{"formula": "SiH2(NHtBu)2 adsorbed on a free sheet of graphene", "case": "coverage 0.77 per nm², intact", "xc": "r²SCAN+rVV10", "nearest nonbonded approach of adsorbate H to surface C [Å]": 2.64, "largest change in Si-N bond length on adsorption [Å]": 0.011, "largest change in Si-H bond length on adsorption [Å]": 0.010}
{"formula": "HCl/Si(111):CH3, with each top-layer Si bonded to a single CH3", "case": "molecular adsorption, coverage 0.87 nm⁻²", "xc": "r²SCAN+rVV10", "nearest nonbonded approach of adsorbate H to surface C [Å]": 2.43, "largest change in Cl-H bond length on adsorption [Å]": 0.007}